1. LuNiSn in Pnma: r2SCAN electron occupation of the 5s subshell per tin atom 1.3, centroid of the occupied Sn 5s PDOS (EF = 0) -8.08 eV, electron occupation of the 5p subshell per tin atom 3.1, centroid of the occupied Sn 5p PDOS (EF = 0) -3.00 eV